{"formula": "GaInO4Zn", "sg": "P2/m, #10", "case": "Li-vacancy pair (Li(Zn)–V(In)), chemically ordered cations, lowest-energy relaxed structure in each charge state", "xc": "DFT-r2SCAN", "remark": "the pair may not be bound; not checked against measurements", "relaxation volume (charge -3, Fermi level at the valence band top) [Å³]": -2.8, "relaxation volume (charge -3, Fermi level at the conduction band bottom) [Å³]": -12.3}
{"formula": "diamond cubic Si", "sg": "Fd-3m, #227", "case": "Li-O pair (Li(i)–O(i)), lowest-energy configuration for each charge state", "xc": "DD-r²SCAN", "relaxation volume (charge +1, Fermi level at the valence band top) [Å³]": 17.5, "relaxation volume (charge +1, Fermi level at the conduction band bottom) [Å³]": 14.8, "slope of the formation energy with tensile biaxial strain in the (001) plane (charge +1, Fermi level at the valence band top) [meV/%]": -137, "slope of the formation energy with tensile strain under uniaxial stress along [110] (charge +1, Fermi level at the valence band top, minimum over orientations) [meV/%]": -117, "slope of the formation energy with tensile strain under uniaxial stress along [110] (charge +1, Fermi level at the valence band top, maximum over orientations) [meV/%]": -12}
{"formula": "MgO", "sg": "Fm-3m", "case": "vacancy of Mg, in its lowest form at each charge", "xc": "DD-r²SCAN", "remark": "not checked against measurements", "relaxation volume (charge -1, Fermi level at the valence band top) [Å³]": 3.1, "relaxation volume (charge -1, Fermi level at the conduction band bottom) [Å³]": -7.3}
{"formula": "3C-SiC", "sg": "F-43m", "case": "B on C's site next to O on C's site, in its lowest form at each charge", "xc": "DFT-r2SCAN", "remark": "not checked against measurements", "relaxation volume (charge +1, Fermi level at the valence band top) [Å³]": 4.0, "relaxation volume (charge +1, Fermi level at the conduction band bottom) [Å³]": 3.5, "slope of the formation energy with tensile biaxial strain in the (001) plane (charge +1, Fermi level at the valence band top, minimum over orientations) [meV/%]": -87, "slope of the formation energy with tensile biaxial strain in the (001) plane (charge +1, Fermi level at the valence band top, maximum over orientations) [meV/%]": -53, "slope of the formation energy with tensile strain under uniaxial stress along [110] (charge +1, Fermi level at the valence band top, minimum over orientations) [meV/%]": -66, "slope of the formation energy with tensile strain under uniaxial stress along [110] (charge +1, Fermi level at the valence band top, maximum over orientations) [meV/%]": -20}
{"formula": "alpha-Co", "case": "Ge substitutional (Ge(Co))", "xc": "RPBE", "remark": "this method missed its lab check", "relaxation volume [Å³]": 2.2, "slope of the formation energy with tensile biaxial strain in the (001) plane [meV/%]": -38, "slope of the formation energy with tensile strain under uniaxial stress along [100] [meV/%]": -11}
{"formula": "hexagonal La2O3", "case": "Si-H pair (Si(La)–H(i)), lowest-energy configuration for each charge state", "xc": "DD-r²SCAN", "remark": "not checked against measurements", "relaxation volume (charge 0) [Å³]": -1.4, "slope of the formation energy with tensile biaxial strain in the (001) plane (charge 0) [meV/%]": 208, "slope of the formation energy with tensile strain under uniaxial stress along [100] (charge 0, minimum over orientations) [meV/%]": 16, "slope of the formation energy with tensile strain under uniaxial stress along [100] (charge 0, maximum over orientations) [meV/%]": 52}
{"formula": "wurtzite GaN", "case": "Ag on the Ga site (Ag(Ga)), lowest-energy configuration for each charge state", "xc": "HSEsol", "remark": "not checked against measurements", "relaxation volume (charge -2, Fermi level at the valence band top) [Å³]": 9.1, "relaxation volume (charge -2, Fermi level at the conduction band bottom) [Å³]": -2.6, "slope of the formation energy with tensile biaxial strain in the (001) plane (charge -2, Fermi level at the valence band top) [meV/%]": -118, "slope of the formation energy with tensile strain under uniaxial stress along [100] (charge -2, Fermi level at the valence band top) [meV/%]": -40}
{"formula": "wurtzite AlN", "sg": "P63mc", "case": "Li on Al's site, in its lowest form at each charge", "xc": "DD-r²SCAN", "remark": "not checked against measurements", "relaxation volume (charge -2, Fermi level at the valence band top) [Å³]": 4.0, "relaxation volume (charge -2, Fermi level at the conduction band bottom) [Å³]": -10.0, "slope of the formation energy with tensile biaxial strain in the (001) plane (charge -2, Fermi level at the valence band top) [meV/%]": -322, "slope of the formation energy with tensile strain under uniaxial stress along [100] (charge -2, Fermi level at the valence band top) [meV/%]": -115}
{"formula": "rhombohedral perovskite AlLaO3", "case": "Ge on the Al site (Ge(Al)), lowest-energy configuration for each charge state", "xc": "DD-r²SCAN", "remark": "rough, as the host's stress is far from linear; not checked against measurements", "relaxation volume (charge +1, Fermi level at the valence band top) [Å³]": 1.4, "relaxation volume (charge +1, Fermi level at the conduction band bottom) [Å³]": 0.0, "slope of the formation energy with tensile biaxial strain in the (001) plane (charge +1, Fermi level at the valence band top) [meV/%]": -31, "slope of the formation energy with tensile strain under uniaxial stress along [100] (charge +1, Fermi level at the valence band top) [meV/%]": -7}
{"formula": "α-quartz SiO2", "sg": "P3221", "case": "Ga on Si's site, in its lowest form at each charge", "xc": "DFT-r2SCAN", "remark": "not checked against measurements", "relaxation volume (charge -1, Fermi level at the valence band top) [Å³]": 9.4, "relaxation volume (charge -1, Fermi level at the conduction band bottom) [Å³]": -5.5, "slope of the formation energy with tensile biaxial strain in the (001) plane (charge -1, Fermi level at the valence band top) [meV/%]": -46, "slope of the formation energy with tensile strain under uniaxial stress along [100] (charge -1, Fermi level at the valence band top, minimum over orientations) [meV/%]": -28, "slope of the formation energy with tensile strain under uniaxial stress along [100] (charge -1, Fermi level at the valence band top, maximum over orientations) [meV/%]": -2}
{"formula": "Si2Zr", "sg": "Cmcm, #63", "case": "missing Zr atom (V(Zr))", "xc": "DFT-r2SCAN", "relaxation volume (96-site supercell) [Å³]": -7.3}
{"formula": "Pd", "sg": "Fm-3m, #225", "case": "interstitial O (O(i)), most favorable position, O 4-fold coordinated by Pd", "xc": "DFT-r2SCAN", "remark": "run without spin, though r2SCAN would give the crystal moments; rough, from a coarse k-mesh", "relaxation volume [Å³]": 12.9}
{"formula": "baddeleyite-type HfO2", "case": "F-vacancy pair (F(O)–V(O)), lowest-energy configuration for each charge state", "xc": "DFT-HSE06", "remark": "not checked against measurements", "relaxation volume (charge +1, Fermi level at the valence band top) [Å³]": -0.9, "relaxation volume (charge +1, Fermi level at the conduction band bottom) [Å³]": -0.8, "slope of the formation energy with tensile biaxial strain in the (001) plane (charge +1, Fermi level at the valence band top) [meV/%]": 26, "slope of the formation energy with tensile strain under uniaxial stress along [100] (charge +1, Fermi level at the valence band top) [meV/%]": 29}
{"formula": "wurtzite OZn", "sg": "P63mc, #186", "case": "Na-vacancy pair (Na(Zn)–V(O)), lowest-energy configuration for each charge state", "xc": "DFT-HSE06", "remark": "not checked against measurements", "relaxation volume (charge -1, Fermi level at the valence band top) [Å³]": -2.9, "relaxation volume (charge -1, Fermi level at the conduction band bottom) [Å³]": -5.4, "slope of the formation energy with tensile biaxial strain in the (001) plane (charge -1, Fermi level at the valence band top) [meV/%]": 19, "slope of the formation energy with tensile strain under uniaxial stress along [100] (charge -1, Fermi level at the valence band top, minimum over orientations) [meV/%]": -5, "slope of the formation energy with tensile strain under uniaxial stress along [100] (charge -1, Fermi level at the valence band top, maximum over orientations) [meV/%]": 25}
{"formula": "W", "sg": "Im-3m, #229", "case": "interstitial N (N(i)), minimum-energy geometry along the jump path", "xc": "DFT-PBEsol", "remark": "this method missed its lab check", "relaxation volume [Å³]": 7.4}
{"formula": "TiSi2", "sg": "Fddd", "case": "H trapped at a vacancy of Si, H next to 1 Si and 2 Ti", "xc": "DFT-r2SCAN", "remark": "rough, from a coarse k-mesh", "relaxation volume [Å³]": 0.4}
{"formula": "alpha-Al2O3", "case": "missing O atom (V(O)), lowest-energy configuration for each charge state", "xc": "DFT-HSE06", "remark": "not checked against measurements", "relaxation volume (charge +1, Fermi level at the valence band top) [Å³]": 0.8, "relaxation volume (charge +1, Fermi level at the conduction band bottom) [Å³]": 9.0}
{"formula": "HfSiO4", "sg": "I41/amd", "case": "vacancy of O, in its lowest form at each charge", "xc": "DFT-HSE06", "remark": "not checked against measurements", "relaxation volume (charge 0) [Å³]": -3.3, "slope of the formation energy with tensile biaxial strain in the (001) plane (charge 0) [meV/%]": 47, "slope of the formation energy with tensile strain under uniaxial stress along [100] (charge 0, minimum over orientations) [meV/%]": 17, "slope of the formation energy with tensile strain under uniaxial stress along [100] (charge 0, maximum over orientations) [meV/%]": 28}
{"formula": "rutile SnO2", "sg": "P42/mnm", "case": "N on O's site next to N on O's site, in its lowest form at each charge", "xc": "DFT-r2SCAN", "remark": "not checked against measurements", "relaxation volume (charge +2, Fermi level at the valence band top) [Å³]": 5.9, "relaxation volume (charge +2, Fermi level at the conduction band bottom) [Å³]": 23.0}
{"formula": "hcp Ru", "sg": "P63/mmc, #194", "case": "Ga–vacancy pair (Ga(Ru)–V(Ru)), minimum-energy geometry along the jump path", "xc": "DFT-PBEsol", "remark": "a rival form or path lies close; this method missed its lab check", "relaxation volume [Å³]": -3.1}
{"formula": "face-centered cubic Rh", "case": "Re–vacancy pair (Re(Rh)–V(Rh)), minimum-energy geometry along the jump path", "xc": "DFT-r2SCAN", "remark": "a rival form or path lies close; the same calculation in PBEsol missed its lab check", "relaxation volume [Å³]": -4.2}
{"formula": "RhSi", "sg": "Pnma, #62", "case": "interstitial H (H(i)), ground-state configuration, H adjacent to 3 Rh and 3 Si", "xc": "DFT-r2SCAN", "remark": "rough, from a coarse k-mesh", "relaxation volume [Å³]": 2.8}
{"formula": "Ta", "sg": "Im-3m, #229", "case": "Ti substitutional (Ti(Ta))", "xc": "DFT-r2SCAN", "relaxation volume (216-site supercell) [Å³]": -1.0, "distance from the defect atom to the nearest Ta atom [Å]": 2.87, "Bader charge of the Ti defect atom [e]": 1.05}
{"formula": "Au", "sg": "Fm-3m, #225", "case": "interstitial F (F(i))", "xc": "DFT-r2SCAN", "relaxation volume (216-site supercell) [Å³]": 20.2, "distance from the defect atom to the nearest Au atom [Å]": 2.26, "Bader charge of the F defect atom [e]": -0.68}